DFT results

Calculations on IrO(CH₂CHCH₂) on Ir(211) with r²SCAN+rVV10//rev-vdW-DF2 (remark: the same calculation in rev-vdW-DF2 missed its lab check) yield a formation energy (against Ir(s), CH4(g), H2O(g) and H2(g)) of 2.11 eV. Calculations on CF₃C(O)CC(CF)O on Cu(111) with rev-vdW-DF2 (remark: this method missed its lab check) yield a formation energy (against H2O(g), CH4(g), HF(g) and H2(g)) of 10.93 eV. With RPBE//rev-vdW-DF2, we obtain for CH₃C(CH)CH₂ on Mo(321) (remark: the same calculation in rev-vdW-DF2 missed its lab check) a formation energy (against CH4(g) and H2(g)) of 3.28 eV. With optB88-vdW//rev-vdW-DF2, we obtain for Rh(cyclo[C(CHCH3)CHCHCHCH])(CO)2 adsorbed on Rh(111) (remark: the same calculation in rev-vdW-DF2 missed its lab check; a ligand is bound by another atom than usual; some starts fell apart, so it may be short-lived) a formation energy (against Rh(s), CH4(g), H2O(g) and H2(g)) of 7.53 eV. Calculations on atomic O adsorbed on Ru(0001) precovered with 1.3 PhEt per nm² (1.59 nm² cell, PhEt: ethylbenzene) with rev-vdW-DF2 (remark: this method missed its lab check on clean surfaces) yield a formation energy (against H2O(g) and H2(g)) of -0.66 eV. Calculations on F on O's site in amorphous InGaZnO4 (cooled at 270 K/ps) (mean over sites, Fermi level at the conduction band minimum, against ½F2 and ½O2) with DD-PBE0 (remark: a learned potential made the glass; not checked against measurements; some of its traps are shallow in r2SCAN, and may ionise in a larger cell) yield a formation energy (charge -1) of 0.07 eV. With rev-vdW-DF2, we obtain for MoCp(NH) adsorbed on Mo/N-terminated β-Mo2N(001) (remark: this method missed its lab check) a formation energy (against Mo(s), CH4(g), NH3(g) and H2(g)) of 3.71 eV. With DD-PBE0, we obtain for a substitutional chlorine impurity (Cl_O) in amorphous In-Ga-Zn-O of composition In:Ga:Zn = 2:3:1 (at an O site originally bonded to Ga at 1.83 Å, In at 2.01 Å, In at 2.33 Å, Fermi level at the conduction band minimum, against ½Cl2 and ½O2) (remark: a learned potential made the glass; not checked against measurements; one site in one model) a formation energy (charge +1) of 2.79 eV. With r2SCAN, we obtain for an O vacancy near the (0001)-oriented 4H-SiC/Al₂O₃ interface (3.4 Å into the amorphous Al2O3 from interface 1, the Si face, (0001), of 4H-SiC against Al2O3, at a site bonded to 3 Al, Fermi level at the VBM of 4H-SiC, against O2 molecules) (remark: one site in one model; includes a wider rearrangement of the stack; not converged with the cell's size; a lower structure may be missing; not checked against measurements) a formation energy (charge +2) of 3.64 eV. Calculations on (N₂)_i in amorphous In–Ga–Zn–O (In:Ga:Zn = 3:1:1) (at a site beside a void where it rests at charge 0 as an N2 molecule, with N bonded to In at 2.62 Å, and N bonded to no metal, Fermi level at the conduction band minimum, against N2 gas) with HSE06 (relaxed in HSE06) (remark: a learned potential made the glass; not checked against measurements; without dispersion; one site in one model) yield a formation energy (charge 0) of 1.44 eV. With optB88-vdW//rev-vdW-DF2, we obtain for PO/Al₃Sc(111) with mixed Al/Sc termination (remark: the same calculation in rev-vdW-DF2 missed its lab check) a formation energy (against H2O(g), PH3(g) and H2(g)) of -1.57 eV. With optB88-vdW//rev-vdW-DF2, we obtain for O_ad on the Si-terminated (112) facet of tetragonal WSi₂ (remark: the same calculation in rev-vdW-DF2 missed its lab check; the surface itself rearranges) a formation energy (against H2O(g) and H2(g)) of -1.07 eV. Calculations on a peroxide center from intrinsic hole trapping (q = +2) in amorphous indium-gallium-zinc oxide with a metal atom ratio of 1:4:1 (on atoms within a few Å of an O site at the top of the valence band, originally bonded to Ga at 1.84 Å, Zn at 2.04 Å, Ga at 2.18 Å, In at 2.27 Å, Fermi level at the conduction band minimum, against the perfect film) with r2SCAN (remark: a learned potential made the glass; not checked against measurements, and a related check on crystals missed; one site in one model; includes a lasting rearrangement of the glass) yield a formation energy (charge +2) of 3.20 eV. With rev-vdW-DF2, we obtain for TiNI₂/TiN(100) with mixed N/Ti termination (remark: this method missed its lab check) a formation energy (against Ti(s), HI(g), NH3(g) and H2(g)) of -4.63 eV. With optB88-vdW//rev-vdW-DF2, we obtain for CH₂CHC on (131)-oriented C54 TiSi₂ with a mixed Si/Ti terminating layer (crystal axes chosen so that a < b < c) (remark: the same calculation in rev-vdW-DF2 missed its lab check) a formation energy (against CH4(g) and H2(g)) of 2.50 eV. Calculations on AlH₃Br adsorbed on the Al-terminated Al₃Ta(110) surface with optB88-vdW//rev-vdW-DF2 (remark: the same calculation in rev-vdW-DF2 missed its lab check) yield a formation energy (against Al(s), HBr(g) and H2(g)) of -2.57 eV. Calculations on cyclo[CH2CH2CH2CH2CH2CH] adsorbed on Si-terminated Mo5Si3(110) with rev-vdW-DF2 (remark: this method missed its lab check) yield a formation energy (against CH4(g) and H2(g)) of 3.68 eV. With r2SCAN, we obtain for a substitutional nitrogen impurity (N_O) in amorphous In-Ga-Zn-O of composition In:Ga:Zn = 2:1:3 (at an O site originally bonded to Ga at 1.87 Å, Zn at 1.97 Å, Zn at 2.02 Å, Zn at 2.20 Å, Fermi level at the conduction band minimum, against ½N2 and ½O2) (remark: a learned potential made the glass; not checked against measurements, and a related check on crystals missed; one site in one model) a formation energy (charge +1) of 5.40 eV and a formation energy (charge -1) of 4.27 eV. With DD-PBE0, we obtain for a-Ga-Zn-O (Ga:Zn = 5:1) containing an O_i defect (at a site where it rests at charge 0 as a peroxide ion, with O bonded to Ga at 1.89 Å, and O bonded to Ga at 1.93 Å, Ga at 1.96 Å, Fermi level at the conduction band minimum, against ½O2) (remark: a learned potential made the glass; not checked against measurements, and a related check on crystals missed; a single hole may be bound too weakly; one site in one model) a formation energy (charge -1) of -0.34 eV. With HSE06 (relaxed in HSE06), we obtain for amorphous indium gallium zinc oxide (In:Ga:Zn = 1:3:6 in atomic ratio) with interstitial oxygen (at a site where it rests at charge 0 as a peroxide ion, with O bonded to Ga at 1.88 Å, Zn at 2.04 Å, and O bonded to Ga at 1.99 Å, Zn at 2.00 Å, Fermi level at the conduction band minimum, against ½O2) (remark: a learned potential made the glass; not checked against measurements, and a related check on crystals missed; one site in one model; a lower form of another sort isn't counted) a formation energy (charge -1) of 0.63 eV. With optB88-vdW//rev-vdW-DF2, we obtain for SiFI(ads) on the mixed Ni–Si termination of NiSi(010) (unit cell edges b < a < c) (remark: the same calculation in rev-vdW-DF2 missed its lab check; some starts fell apart, so it may be short-lived) a formation energy (against HF(g), SiH4(g), HI(g) and H2(g)) of -3.33 eV.